Calculations on a Pca2_1 ZrO2 (010) slab in vacuum (6 cation layers) (polar along c, each face carrying 2 NH3 per 27 Å² surface cell) with one-shot HSE06 on r2SCAN+rVV10 orbitals and geometries (remark: this method missed its lab check; sensitive to the arrangement of H; the k-mesh can miss a band edge) yield an ionisation energy I from bulk Ev (mean of top and bottom faces) of 6.08 eV.

With one-shot HSE06 on r2SCAN+rVV10 orbitals and geometries, we obtain for a free-standing (111) slab of monoclinic (P21/c) HfO2 with 5 cation layers (under -1.5% biaxial strain, clean surfaces) (remark: not checked against measurements; the k-mesh can miss a band edge) an ionisation potential averaged over the two faces of 8.04 eV, an electron affinity E_vac − EC (avg. of both sides) of 2.25 eV and a calculated energy band gap (counting any surface states) of 5.79 eV.

Calculations on an isolated slab with 8 metal-atom layers built from bulk P42/nmc Hf0.5Zr0.5O2 in the (100) orientation (indexing basis (a, b, c) = (3.6, 3.6, 5.2) Å, interleaved Hf and Zr planes, ε∥ = -3% (biaxial), both faces bare) with HSE06 on r2SCAN+rVV10 geometries (remark: not checked against measurements; the film left that phase as it relaxed, and what it became depends on the search; the k-mesh can miss a band edge) yield an ionisation energy on the higher-vacuum-level side of 7.11 eV, an ionization energy of the surface with the lower vacuum level of 6.92 eV, a depth of the conduction band minimum below the higher of the two surface vacuum levels of 2.48 eV, an EA (lower-vacuum-level face) of 2.29 eV and a calculated energy band gap (counting any surface states) of 4.63 eV.